Σ27 (115)[1-10] symmetric tilt grain boundary in CsCl-type NiAl by RPBE (remark: not checked against measurements) -> W_sep (work of separation) 3.08 J m⁻²